Simulation summary

Within r2SCAN+rVV10, a shorted capacitor of polar (Pca21) HfO2 (001) between Ti-ended TiN(111) electrodes (8 cation planes thick, rock-salt TiN strained to fit the film, abrupt single-domain model, polarization counted from cubic fluorite, with 1 O added for each outermost cation at its top interface, polarized away from the top interface, at the interface that the polarization points toward) (remark: not checked against measurements) is found to have an areal density of contacts from the film's O to the electrode's Ti of 12.7 per nm², a shortest length of contacts from the film's O to the electrode's Ti of 1.98 Å, a mean length of contacts from the film's O to the electrode's Ti of 2.11 Å, an areal density of contacts from the film's Hf to the electrode's Ti of 28.0 per nm², a shortest length of contacts from the film's Hf to the electrode's Ti of 2.85 Å and a mean length of contacts from the film's Hf to the electrode's Ti of 3.30 Å.